Calculated properties

compound  symmetry  case  theory  cell volume per atom [A^3/atom]
NbMoN2  P-6m2  -  TM  10.4
Ca<sub>2</sub>MgTl<sub>4</sub>Al<sub>2</sub>  P-1  -  PBEsol  24.7
NbSnPtSe<sub>6</sub>  R3  pressurized to 1 GPa  rev-vdW-DF2  23.2
HfAl12  Fm-3m  -  PET-OMAD-S (machine-learned potential)  24.2